crystal  symmetry  functional  plasma energy ħω_p [eV]  root mean square (RMS) electron velocity on the Fermi surface [×10⁵ m/s]  electrical resistivity times electron MFP [×10⁻¹⁶ Ω m²]  min. plasma freq. [eV]  ω_p,max [eV]  ρ_0λ along the best axis [×10⁻¹⁶ Ω m²]
YbCuBi  P6_3/mmc  r²SCAN  2.07  4.13  53.7  1.18  2.40  42.9
MgPd4Ga3  R3  r²SCAN  5.35  6.35  11.4  5.09  5.48  10.9
Y2ZrSi2  P4/mbm  r²SCAN  1.68  2.34  44.5  1.61  1.82  41.8
Mn2Au8Al  C2/m  r²SCAN  4.42  6.85  18.2  3.55  5.26  13.3
Sc2Au2Sn  P4/mbm  r²SCAN  4.09  6.25  18.8  2.71  5.96  8.80
Mn6Co5Rh  Immm  r²SCAN  4.45  3.47  9.57  4.34  4.54  9.31
La4Cu2Au5  P2/m  r²SCAN  3.49  3.92  17.2  3.11  3.93  14.3
Mn3Co4As  I4/mmm  r²SCAN  3.05  3.29  19.5  3.01  3.14  19.3
VCrIr6  P-6m2  r²SCAN  4.25  4.06  11.9  3.55  4.56  10.7
La3Ag2Ga9  Immm  r²SCAN  3.44  5.35  24.1  3.01  3.77  21.7
MgTaPt6  P4/mmm  r²SCAN  3.43  3.82  18.4  3.20  3.54  17.6
Y6Cu2N  P2_1/c  r²SCAN  1.50  1.50  35.5  1.31  1.63  29.8
Au2SnAs  R-3m  r²SCAN  7.53  10.2  9.53  6.45  8.01  8.68
V2Ru3Zn  P4/mmm  r²SCAN  3.42  3.24  17.9  1.27  4.09  12.5
CoNiPt6  P4/mmm  r²SCAN  5.88  4.05  6.86  5.73  5.96  6.62
Ni2Pt5Zn  Pbam  r²SCAN  3.81  3.26  13.5  3.40  4.28  11.4